Calculated properties

With r²SCAN+rVV10, we obtain for the (001) facet of arsenopyrite-type FeSbS (no spin) a surface energy of 1.37 J/m^2.
Calculations on the (001) facet of GaNi2Y2 [#71] (no spin) with r²SCAN yield a surface energy of 1.22 J/m^2.
With r²SCAN+rVV10, we obtain for the (02-21) facet of BaCs4I6 [#167] a surface energy of 0.22 J/m^2.
With r²SCAN, we obtain for the (110) facet of defect chalcopyrite Ga2MnS4 (remark: may be polar) a surface energy of 0.69 J/m^2.
With r²SCAN+rVV10, we obtain for the (100) facet of Bi2Ir [#14] a surface energy of 1.06 J/m^2.
With r²SCAN, we obtain for the (111) facet of Ir7Sc4Ge6 [#229] a surface energy of 1.84 J/m^2.
Calculations on the (-112) facet of In11Sb3O24 [#1] with r²SCAN yield a surface energy of 1.15 J/m^2.
Calculations on the (10-12) facet of ZnNi15Si24 [#156] (no spin) with r²SCAN yield a surface energy of 1.66 J/m^2.
With r²SCAN, we obtain for the (20-1) facet of RhScO3 [#14] (remark: may be polar) a surface energy of 2.03 J/m^2.
With r²SCAN, we obtain for the (021) facet of Ta3HfC4 [#65] a surface energy of 1.79 J/m^2.
Calculations on the (100) facet of BiCaO3 [#14] with r²SCAN+rVV10 yield a surface energy of 0.99 J/m^2.
Calculations on the (10-12) surface of Sr5Bi3 [P63/mcm] with PBEsol yield a surface energy of 0.49 J/m^2.
Calculations on the (021) surface of Gd2Si4CN6 [P21/c] with r²SCAN yield a surface energy of 2.08 J/m^2.
With r²SCAN+rVV10, we obtain for the (001) surface of Er6CoTe2 [Amm2] a surface energy of 1.03 J/m^2.
Calculations on the (031) surface of HfIrCu [Imma] with r²SCAN yield a surface energy of 2.27 J/m^2.
Calculations on the (112) facet of AcLa3 [#139] with r²SCAN yield a surface energy of 0.69 J/m^2.
With r²SCAN, we obtain for the (11-3) surface of Sr2CaTeO6 [P21/c] (remark: perhaps lowered by a distortion) a surface energy of 1.39 J/m^2.
With r²SCAN, we obtain for the (10-1) facet of hatchite (PbAgTlAs2S5) a surface energy of 0.22 J/m^2.
Calculations on the (001) facet of Sn7AgGe16O48 [#5] with r²SCAN yield a surface energy of 0.76 J/m^2.
Calculations on the (001) facet of MgCu2GeTe4 [#121] with r²SCAN (remark: may be polar) yield a surface energy of 0.77 J/m^2.
Calculations on the (221) facet of ZnCu2Ni [#123] (no spin) with r²SCAN yield a surface energy of 1.85 J/m^2.
Calculations on the (001) facet of Mo2InAgO8 [#15] with r²SCAN (remark: may be polar) yield a surface energy of 0.76 J/m^2.
With r²SCAN, we obtain for the (110) surface of Li3MgAg6 [P4mm] a surface energy of 0.79 J/m^2.
With r²SCAN, we obtain for the (201) facet of Nb2O3 [#15] a surface energy of 1.69 J/m^2.
Calculations on the (10-13) facet of Er3As2Te [#164] with r²SCAN+rVV10 yield a surface energy of 1.00 J/m^2.
With r²SCAN, we obtain for the (210) facet of ZrSr6O8 [#225] a surface energy of 1.05 J/m^2.
Calculations on the (30-31) facet of ZnTi6Sb [#187] with r²SCAN yield a surface energy of 1.65 J/m^2.
Calculations on the (001) surface of Cs8Cu16V7WSe32 [P1] with r²SCAN+rVV10 yield a surface energy of 0.60 J/m^2.
Calculations on the (100) facet of PbBa2GeO5 [#4] with r²SCAN yield a surface energy of 0.53 J/m^2.
Calculations on the (110) facet of Sn2ZnMgAs4 [#82] with r²SCAN yield a surface energy of 0.66 J/m^2.
Calculations on the (100) surface of Cu2Te2Se [P-1] with r²SCAN (remark: perhaps lowered by a distortion) yield a surface energy of 0.20 J/m^2.
With r²SCAN, we obtain for the (01-15) facet of TaAgO3 [#167] a surface energy of 0.98 J/m^2.